Calculations on NpRa2N3 in Cmme, #67 with r2SCAN shifted to the HSE06 gap yield a n (E ∥ a, λ = 589 nm) of 3.47, a refractive index n along [010] at λ = 589 nm of 2.59 and a refractive index along the c axis at 589 nm of 2.34.
With r2SCAN, we obtain for Sr2GeAsN in P21/m, #11 an incompressibility of 51 GPa.
Calculations on LaCo2Ni3 in Cmmm with r2SCAN yield an enthalpy of formation of -0.1 eV per atom.
Calculations on Pd3PtS4 in P42/m with r2SCAN yield a modulus of rigidity of 40.2 GPa, an elastic modulus of 110 GPa, a Poisson's coefficient ν of 0.36, a volumetric mass density of 7.71 g/cm³, an incompressibility K of 133 GPa and a universal anisotropy factor AU of 0.49.
With r2SCAN+rVV10, we obtain for Y6AgSe4 in Cmcm a mean Bader charge on silver atoms of -2.48 e, a mean Bader charge on yttrium atoms of 1.52 e and a mean Bader charge on selenium atoms of -1.66 e.
With r2SCAN, we obtain for CuPt2Pd in P4/mmm, #123 (remark: metallic, and in good metals electrons carry most of the heat) a bulk-to-shear modulus ratio of 3.74, a longitudinal wave speed cL of 4.29 km s⁻¹, a shear wave velocity of 1.90 km s⁻¹, a Debye velocity of 2.15 km s⁻¹, a ΘD of 264 K and a minimum lattice thermal conductivity κ_min of 0.77 W m-1 K-1.
With r2SCAN, we obtain for Sc2TiNiCu2Al3 in Amm2 an absolute value of eQV_zz/h at the titanium nucleus of 4.95 MHz, a highest NQR transition frequency for Ti of 0.980 MHz, a Vzz(Ni) of 3.06 ×10²¹ V/m², a quadrupole asymmetry parameter for nickel of 0.12, an absolute value of eQV_zz/h at the nickel nucleus of 12.0 MHz and a highest NQR transition frequency for Ni of 6.00 MHz.
Calculations on SnIn2Y in I-4m2, #119 with r2SCAN yield a DOS at EF of 0.43 per eV per atom.